Simulation summary

zinc blende AlN with Mg on 25% of the cation sites and Sn on 25% of the cation sites, stress-free, one quasi-random Al24Mg12Sn12N48 cell by DFT-r2SCAN (remark: not checked against measurements) => total energy difference with respect to the wurtzite phase 28.9 meV per formula unit
4H-SiC (space group P63mc, hexagonal), Ru at an interstitial site (Ru_{i}), N↑ − N↓ equivalent to 1 μB at q = +1 and 0 μB at q = 0, higher-lying local minimum at q = 0 by r²SCAN + one-dimensional multiphonon theory with HSE06 coupling (remark: one charge is never the lowest (negative U); a lower electronic state was found; the carrier changes its orbital on the way; from an extrapolated curve; such values missed their lab check badly, and real capture can be far faster) => electron capture cross-section σ_n at 300 K via direct multiphonon emission, defect charge q = +1 before capture 3.7e-14 cm²
the gas-phase protolysis Si(CH3)2(OCH3)2 + CH3OH → Si(CH3)(OCH3)3 + CH4 by ωB97M-V//ωB97X-D3(BJ) => H(products) − H(reactants) at 298 K -116.1 kJ/mol, free enthalpy of reaction Δ_rG at 100 °C and 1 bar -108.3 kJ/mol, free enthalpy of reaction Δ_rG at 200 °C and 1 bar -105.4 kJ/mol, free enthalpy of reaction Δ_rG at 300 °C and 1 bar -102.3 kJ/mol, free enthalpy of reaction Δ_rG at 400 °C and 1 bar -98.9 kJ/mol
V-doped 4H-SiC (P6₃mc, 3.0×10²¹ cm⁻³, 6.25% of Si sites substituted), periodic array of neutral dopants, site beside 4 C (quasi-cubic), at the undoped r2SCAN lattice, no spin-orbit coupling by DFT-r2SCAN (remark: not checked against measurements) => total magnetic moment per dopant 1 Bohr magnetons, μ(V) 0.97 Bohr magnetons, magnetic moment μ_NN on the neighbors of V -0.11 Bohr magnetons
gas-phase proton-transfer reaction Rh(CH3O)F5 + CH3OH → Rh(CH3O)2F4 + HF by PW6B95-D3(BJ)//ωB97X-D3(BJ) (remark: the same calculation in ωB97M-V missed its lab check on activation energies; spin-contaminated; a ground state's spin is unsure) => enthalpic barrier on the quartet potential energy surface at 298 K with respect to infinitely separated reactants -17.1 kJ/mol
intermediate of the gas-phase ligand exchange Rh(Me-amd)(CO)2 + AlCl3 → RhCl(CO)2 + Al(Me-amd)Cl2, singlet, with both the old and the new bonds; Me-amd: N,N'-dimethylacetamidinate by ωB97X-D3(BJ) => Rh–N distance (bond broken in the reaction) 2.06 angstrom, Mayer bond order (MBO) of the Rh–N bond cleaved during the reaction 0.43, Al–Cl distance (bond broken in the reaction) 2.23 angstrom, Mayer bond order (MBO) of the Al–Cl bond cleaved during the reaction 0.75, Rh-Cl bond distance (bond that forms during the reaction) 2.40 angstrom, Mayer bond order of the Rh–Cl bond formed in the reaction 0.53
the reactant complex of the gas-phase protolysis Ta(CH3)3Cl2 + HCOOH → Ta(HCOO)(CH3)2Cl2 + CH4, singlet by PW6B95-D3(BJ)//ωB97X-D3(BJ) (remark: not checked against measurements) => enthalpy relative to the separated reactants at 298 K -32.3 kJ/mol
Ga2O3 (amorphous), O atom (bonded to 3 Ga; 3.82 Å from the defect) at interstitial H (charge +1; as a hydroxyl; nearest metals Ga at 2.4 Å, Ga at 2.5 Å, Ga at 2.7 Å, Ga at 3.0 Å and Ga at 3.5 Å) by LAK on r²SCAN geometries (remark: such values missed their lab check; a learned potential made the glass; includes a lasting rearrangement of the glass) => nuclear quadrupole coupling constant C_Q of ¹⁷O 3.21 MHz
m-ZrO2(-111) fluorinated to 18.0 F per nm², top Zr atom (originally bonded to 6 F; already out on the surface, 6.4 Å from its lattice site) carrying 1 OH (the surface has 1 F fewer), reconstructed surface, 1.33 nm² cell by r²SCAN+rVV10 (remark: includes a rearrangement of the surface; the surface has many rebuilt forms, and lower ones may exist; the surface is metastable, as it has a lower form) => Bader charge on Zr 2.81 e, combined Bader charge of the ligands -0.62 e, displacement of the Zr atom away from the surface -2.73 angstrom, bond length from the Zr atom to its nearest bonded surface atom 2.04 angstrom, remaining back-bond count of the Zr atom to the surface 6
the gas-phase dissociative electron attachment e⁻ + BMe2(hfac) → BMe(hfac) + CH3⁻, hfac: hexafluoroacetylacetonato by ωB97M-V//ωB97X-D3(BJ) (remark: not checked against measurements) => thermodynamic threshold energy at 0 K 1.63 eV
monoclinic ZrO2, La-for-Zr substitution complexed with a N-for-O substitution (La_{Zr}–N_{O}), charge -1, spin 1/2, on the O site with 4 Zr at a mean 2.21 Å, about C1 symmetry, nucleus: O with 3 Zr at 2.05 to 2.17 Å, 2.85 Å from the atom with the most spin by DFT-HSE06 (remark: this charge is never the stable one) => Fermi contact hyperfine coupling a_iso of ¹⁷O -6.95 MHz, anisotropic ¹⁷O hyperfine coupling constant b (A∥ = a + 2b) -4.75 MHz, quadrupolar coupling constant χ of oxygen-17 -0.62 MHz, EFG asymmetry (V_xx − V_yy)/V_zz 0.28, N↑ − N↓ in the atom's Voronoi cell 0.028 electrons, integrated s spin density inside the atomic PAW sphere 0.001 electrons
CC(O)O* on Rh(100) by rev-vdW-DF2 => shortest adsorbate-to-substrate C–Rh bond distance 2.04 angstrom, shortest adsorbate-to-substrate O–Rh bond distance 2.05 angstrom, d(C–C) in the adsorbate 1.53 angstrom, d_max(C-O) within the adsorbate 1.33 angstrom
amorphous In-Ga oxide (In:Ga = 1:2), O atom (bonded to 2 In and 1 Ga; 3.84 Å from the defect) at interstitial H (charge +1; as a hydroxyl; nearest metals Ga at 2.3 Å, In at 2.6 Å, In at 2.6 Å, Ga at 2.7 Å and Ga at 2.7 Å) by DFT-r2SCAN (remark: not checked against measurements; a learned potential made the glass; without the cell's charged background, about 0.2 eV higher per unit of positive charge; with the core hole its sign may differ) => initial-state ΔBE(O 1s) vs. the O mean in the defect-free film -0.10 eV, initial-state O 1s core-level shift (CLS) from the same atom's binding energy in the pristine structure 0.00 eV
combined attack of HF and H3O⁺ on a ScF2(H2O)-NHSc(OH)2(H2O) cluster representing ScN with Sc–N bond rupture in aqueous medium, route starting with metal binding of the new group, in 1 M pre-associated etchant with 3 extra explicit solvent waters by PBE0-D3(BJ)/SMD//B3LYP-D4 (remark: this method missed its lab check; the metal has fewer neighbors than in many solids, so may react far more easily than its film; the metal may hold too few waters; ωB97M-V's barriers on metals are below measured ones; forms with a further bridge, which can be much lower, were left out) => ΔG‡ at 25 °C (maximum rise in G from the reactants or any prior minimum) 48.7 kJ/mol, log10 k (Eyring, per bond, k in s⁻¹, 25 °C, 1 M preassociated etchant) 4.3
diffusion of subsurface O toward the Ru(10-11) surface, adsorbed oxygen at 4.5 atoms per nm² (3 per cell), only the most loosely bound atom below the surface, moving from its most favorable site between 2.15 and 4.3 Å deep to the most favorable one at most 2.15 Å deep by BEEF-vdW + harmonic transition-state theory on rescaled rev-vdW-DF2 geometries and vibrations (remark: not checked against measurements) => common logarithm of the first-order rate constant (s⁻¹) at 200 °C -1.2, common logarithm of the first-order rate constant (s⁻¹) at 300 °C 1.3, common logarithm of the first-order rate constant (s⁻¹) at 400 °C 3.1
the reaction AlCl3* → AlCl2* + Cl* on Al/Co-terminated CoAl(110) precovered with 17.6 Co per nm², 0.91 nm² cell by optB88-vdW//rev-vdW-DF2 (remark: the same calculation in rev-vdW-DF2 missed its lab check on clean surfaces' barriers; no saddle was found on the path; further bonds break past the saddle) => E_a,app along the proposed path (gas-phase reactant as reference) -2.00 eV